Calculated properties

compound, system, method, remark, "infrared intensity gained (per cell, as that of one line of the same height) [km/mol]"
(101)-oriented alpha-cristobalite SiO2 with 4.9 Q3 Si-OH surface sites per nm², "gain peak (mostly the O-H stretch of OH bonded to Si) in the infrared difference spectrum (after less before, reacting groups only, field normal to the surface, 20 cm-1 line width) of the step O-H* + SiMe3(OMe) → O-SiMe2(OMe)* + CH4, 1.6 nm² cell", r2SCAN+rVV10, not checked against measurements; the product may have lower forms, 1.9